Calculated properties

Crystal  Space group  System  Method  Remark  Result
Ga₂V₆C  I4/mmm, no. 139  (101) surface plane, 4.4 Å film  LDA  -  computed band gap 0.00 eV
sanguite (KCuCl3)  P21/c  -  r2SCAN  not the ground state  computed band gap 1.01 eV
Zr₃C₂S  P6₃/mmc, no. 194  neutral antisite sulfur on the carbon sublattice, 48-atom cell, from the pure elements  PBEsol  -  formation enthalpy -0.18 eV
ordered In₀.₆Al₀.₄P₀.₂Sb₀.₈  R3m, no. 160  -  PBEsol  -  computed energy separation between the highest filled and lowest empty states 0.000 eV
Cu₃Sr₂O₅  Cmmm, no. 65  (100) surface plane, 5.8 Å film  HISS  -  computed band gap 0.00 eV
ordered MgBr₀.₅I₁.₅  Pm, no. 6  2D sheet, 3 layers  rVV10  -  average electron effective mass 0.27 mₑ
Sn₂NiIr₇Ge₂  Cm, no. 8  -  r2SCAN  -  volume per atom 15.1 Å³ per atom
CuNi₂Co  I4/mmm, no. 139  -  PBEsol+DMFT  -  largest paramagnetic-state d-shell local moment at long times 1.330 μB; maximum instantaneous local moment of a d shell 1.738 μB; quasiparticle mass enhancement factor m*/mb 3.157